{"compound": "Hf2Ga2Al", "space_group": "Fdd2, No. 43", "system": "neutral Al antisite on the Hf site, supercell size: 30 atoms", "method": "GGA-PBEsol", "DOS within ~0.4 eV of E_F [states/eV per atom]": 0.461}
{"compound": "Ni5Pd3Au6Al2", "space_group": "C2, No. 5", "method": "SG4", "remark": "doubtful: the average over energy may be far from the value at the Fermi level itself, and can even change the other way", "DOS within ~0.4 eV of E_F [states/eV per atom]": 0.763}
{"compound": "Zr5CuSb3", "space_group": "P63/mcm", "system": "Au substituting for Cu, 1 in 4", "method": "HSE06", "DOS within ~0.4 eV of E_F [states/eV per atom]": 0.435}
{"compound": "palladium silicide", "space_group": "P31m, No. 157", "system": "Na-on-Si substitution (site 2 of 2), 1 of 9 replaced", "method": "HSE06", "DOS within ~0.4 eV of E_F [states/eV per atom]": 0.231}
{"compound": "Nb2W3MoC6", "space_group": "Pmm2, No. 25", "method": "r²SCAN", "DOS within ~0.4 eV of E_F [states/eV per atom]": 0.442}
{"compound": "WMo4N5", "space_group": "P-6m2, No. 187", "system": "O-on-N substitution (site 3 of 3), 1 of 20 replaced", "method": "r²SCAN", "DOS within ~0.4 eV of E_F [states/eV per atom]": 0.521}
{"compound": "ScNi2P2", "space_group": "I4/mmm, No. 139", "system": "neutral Ni vacancy, supercell size: 25 atoms", "method": "HSE06", "DOS within ~0.4 eV of E_F [states/eV per atom]": 0.231}
{"compound": "L12 Fe3Pt", "space_group": "Pm-3m", "system": "Ru substituting for Pt, 1 in 8", "method": "AM05", "DOS within ~0.4 eV of E_F [states/eV per atom]": 1.253, "spin polarization near E_F [%]": -41.51, "maximum spin magnetic moment on a single atom [μ_B]": 2.712}
{"compound": "WRh3", "space_group": "P63/mmc, No. 194", "system": "Na-on-W substitution, 1 of 6 replaced", "method": "r2SCAN+SOC", "DOS within ~0.4 eV of E_F [states/eV per atom]": 0.710}
{"compound": "RuIr7", "space_group": "Fm-3m, No. 225", "system": "neutral Ru antisite on the Ir site (next to 12 Ir), supercell size: 32 atoms", "method": "optB86b-vdW", "DOS within ~0.4 eV of E_F [states/eV per atom]": 0.965}
{"compound": "La6AlCrO2", "space_group": "Fm-3m, No. 225", "method": "PBEsol+SOC", "DOS within ~0.4 eV of E_F [states/eV per atom]": 0.947, "maximum spin magnetic moment on a single atom [μ_B]": 3.722, "largest orbital moment magnitude on any atom [μ_B]": 0.034}
{"compound": "Sc4Mo4B5C", "space_group": "P1, No. 1", "method": "OFR2", "DOS within ~0.4 eV of E_F [states/eV per atom]": 0.477}